OH-covered amorphous SiO₂ (4.1 nm⁻²), etch step (*O)3SiF + HF(g) → (*O)2SiF2 + *OH (HF breaking the Si-O back bond), 1.45 nm² cell, Si site starting with one 1.58 Å bond to F and 1.60, 1.61 and 1.63 Å bonds to O by ωB97M-V//r²SCAN+rVV10 (remark: r2SCAN+rVV10 missed its lab check on barriers; one patch of a glass that a learned potential made; one site of one small amorphous model; the reference surface relaxed to a lower form; the surface is metastable, as it has a lower form) => Ea from the adsorbed state 1.42 eV
near-interfacial V_O in an amorphous Y₂O₃/SiO₂ bilayer, both layers amorphous, 1.3 Å into the amorphous Y2O3 from interface 1, total charge 0, reaction: among the atoms of the O vacancy + H2, a step that breaks Y-O, Y-H, Y-O and Y-H and forms Y-H, Y-O, Y-H and Y-H by r²SCAN+rVV10 (remark: one path at one site in one model; an end point may not be fully relaxed; the path dips below its end; not checked against measurements) => reaction energy (negative = exothermic) 0.09 eV